Fm-3m Cu(111) on C2/c Y2GeO5(20-1), fit 3; r²SCAN+rVV10 (remark: this method failed a lab check: work of separation); work of separation: 0.957 J/m²
KO (110)/YScO₃ (001); r²SCAN+rVV10; work of separation: 1.01 J/m²; shortest distance across: 2.19 Å; interface dipole: -3.07 eV
Ag (100)/InBr (010); r²SCAN+rVV10 (remark: this method failed a lab check: work of separation); work of separation: 0.761 J/m²
Sn (100)/Ru₂Si (100), fit 2; r²SCAN+rVV10; work of separation: 3.62 J/m²; shortest distance across: 2.55 Å; contact potential: -0.214 eV
LiGa (110)/TiPtGe (110); r²SCAN+rVV10 (remark: this method failed a lab check: work of separation); work of separation: 3.02 J/m²
Fm-3m CrN(100) on C2/m Ga2O3(100); r²SCAN+rVV10; work of separation: 2.72 J/m²; shortest distance across: 2.02 Å; interface dipole: -0.00276 eV
TiSe₂ (0001)/ZnTe (110); r²SCAN+rVV10 (remark: this method failed a lab check: work of separation); work of separation: 0.202 J/m²
WP₂ (010)/Nb₂O₅ (001); r²SCAN+rVV10 (remark: this method failed a lab check: work of separation); work of separation: 0.693 J/m²
I4/mmm BaO2(001) on Fddd Sc2S3(001); r²SCAN+rVV10; work of separation: 0.618 J/m²; shortest distance across: 2.04 Å; interface dipole: -1.75 eV
InSb (100)/SrTe (100); r²SCAN+rVV10; work of separation: 0.627 J/m²; shortest distance across: 3.30 Å; interface dipole: 1.09 eV
HfRu (110)/Ba₂Nb₅O₉ (001); r²SCAN+rVV10; work of separation: 1.92 J/m²; shortest distance across: 2.23 Å; contact potential: 1.41 eV
Al (111)/Nb₃Au (111); r²SCAN+rVV10; work of separation: 3.71 J/m²; shortest distance across: 2.66 Å; contact potential: 0.0727 eV
MgAs₄ (100)/AgAlS₂ (110); r²SCAN+rVV10; work of separation: 0.670 J/m²; shortest distance across: 2.36 Å; interface dipole: -0.499 eV
Bi₂MoO₆ (100)/ZnO (101̄0); r²SCAN+rVV10; work of separation: 1.25 J/m²; shortest distance across: 1.95 Å; interface dipole: 0.680 eV
Ca₂Si (001)/ferroelectric orthorhombic HfO₂ (110); r²SCAN+rVV10; work of separation: 1.93 J/m²; shortest distance across: 2.16 Å; interface dipole: 0.762 eV
R-3m Bi(01-12) on R-3 ZnPtF6(01-12); r²SCAN+rVV10 (remark: this method failed a lab check: work of separation); work of separation: 0.529 J/m²